Calculations on P-3m1 Ge2Sb2Te5(0001) on C2/c LuNbO4(010) with r²SCAN+rVV10 with HSE06 band edges yield a valence offset (film less substrate) of 3.83 eV and a conduction offset (film less substrate) of -1.04 eV.

With r2SCAN, we obtain for YIn(BO3)2 [R-3] a volume of 11.2 Å³ per atom.

Calculations on Cmcm CrB(010) on R-3m Bi2Se3(0001) with r²SCAN+rVV10 (remark: this method failed a lab check: work of separation) yield a work of separation of 1.84 J/m².

With r²SCAN+rVV10, we obtain for cubic La2Hf2O7(110) on a rhombohedral RbLaSe2(0001) substrate a work of separation of 0.512 J/m², a shortest distance across of 2.72 Å and an interface dipole of 1.55 eV.

With r2SCAN, we obtain for amorphous ZrO2 with a BaSb metal gate (remark: a learned potential made the glass) a work function of the parted electrode of 2.55 eV and a unrelaxed work of separation of 1.60 J/m².

With r2SCAN, we obtain for the (100) face of Ti5N2 [C2/c] a surface energy of 2.35 J/m².

Calculations on HfNI on MoSeTe with r²SCAN+rVV10 yield a binding energy of 16.2 meV/Å², a spacing of 3.86 Å and an interface dipole of -0.0806 eV.

Calculations on the cubic Au(110)/tetragonal AgAlSe2(101) interface with r²SCAN+rVV10 with HSE06 band edges (remark: this method failed a lab check: a barrier's change between two metals on one substrate) yield an electron barrier of 1.11 eV and a hole barrier of 1.20 eV.